AgCrMnO₄ (Imma) by r²SCAN+U -> net magnetization 0.86 μB/atom
NiRu3Os2Ir2 (Cmmm) by PBE -> net magnetization 0.00 μB/atom
Ca₃F₃N (Pm3̄m) by r²SCAN+rVV10 -> net magnetization 0.00 μB/atom
N₄P₂Sr (I4̄) by r2SCAN -> net magnetization 0.00 μB/atom
F₈OsSr (P4̄2m) by r2SCAN -> net magnetization 0.00 μB/atom
Ga₂Ge₄La₃Rh₉ (P6̄2m) by r2SCAN -> net magnetization 0.00 μB/atom
O₃PbSi (Pm3̄m) by r2SCAN -> net magnetization 0.00 μB/atom
B₂GaO₆Sc (C2/c) by r2SCAN -> net magnetization 0.00 μB/atom
LiLuO₂ (C2/m) by r2SCAN -> net magnetization 0.00 μB/atom
B₄LuRh₄ (P4₂/nmc) by r2SCAN -> net magnetization 0.00 μB/atom
LaMoN₃ (R3c) by r²SCAN+rVV10 -> net magnetization 0.00 μB/atom
O₄Tl₃V (I4̄2m) by r²SCAN+rVV10 -> net magnetization 0.00 μB/atom